Computed values

Crystal & Symmetry & Functional & Remark & Result & measured \\
\hline
NbMoCN & P3m1, trigonal & MACE-MPA-0 (machine-learned potential) & without LO-TO splitting & highest Γ-point phonon frequency 497 cm⁻¹ & - \\
intermetallic Ru3Rh2 & C2/m, monoclinic & SevenNet-l3i5 (machine-learned potential) & - & formation energy 0.00 eV atom⁻¹ & - \\
YTaO4 & Cmmm & SevenNet-0 (machine-learned potential) & without LO-TO splitting & highest Γ-point phonon frequency 771 cm⁻¹ & YTaO4 (M fergusonite (monoclinic)): highest zone-centre phonon 825 cm⁻¹ (Raman-active modes only, Raman spectroscopy) \\
lead calcium titanium oxide (PbCaTi2O6) & P4/mmm, tetragonal & GW (G0W0 from PBE) & - & calculated Eg 3.15 eV & - \\